Simulation summary

| formula | system | method | calculated smallest direct gap [eV] |
|---|---|---|---|
| otavite (cadmium carbonate) | (101̄0) in-plane biaxial strain of -1.5% | r2SCAN | 4.387 |